Calculated properties

formula & case & method & remark & result \\
\hline
α-cristobalite SiO2(101) with a single-silanol density of 4.9 × 10^14 cm⁻² & etch step (*NH)3SiF + HF(g) + NH3(g) → (*NH)2SiF2 + *NH2 + NH3(g) (HF breaking the Si-N back bond, with NH3 as the proton's relay; NH in place of three of the site's O neighbours), 1.63 nm² cell & ωB97M-V//r2SCAN+rVV10 & not checked against measurements; a proton is already shared or passed in the adsorbed state & ΔEco-ads of the two molecules prior to reaction (negative means binding) -1.38 eV \\
β-Si3N4(0001) terminated with 6.0 NH2 and 6.0 NH groups per nm² & reaction N-Zr(NMe2)3* + NH3 + NH3 → N-Zr(NH2)(NMe2)2* + HNMe2 + NH3 (co-reactant's ligand exchange; following N-H* + Zr(NMe2)4 → N-Zr(NMe2)3* + HNMe2; the grafted Zr is bonded to one NH and one NH2 of the surface), 1.50 nm² cell & HSE06-D3(BJ)//r2SCAN+rVV10 & not checked against measurements; includes a rearrangement of the surface & joint adsorption energy of both molecules before reaction, negative if bound -0.96 eV \\
Ge(111), with one H on each top Ge atom & etch step (*Ge)GeCl3 + HF(g) + H2O(g) → *GeH + GeCl3F(g) + H2O(g) (HF breaking the last Ge-Ge back bond, with H2O as the proton's relay), 1.25 nm² cell & HSE06-D3(BJ)//r2SCAN+rVV10 with a ωB97M-V cluster correction & not checked against measurements & pre-reaction coadsorption energy of the two molecules (negative values indicate binding) -0.72 eV; energy of reaction for infinitely separated reactants and products 0.62 eV; reaction energy from separated reactants to adsorbed products 0.05 eV; energy cost of releasing both volatile products from the surface into the gas phase 0.56 eV \\